First-principles data

When spinel CdRh2O4 is calculated with DFT (LDA), the heat of formation is -1.27 eV atom⁻¹.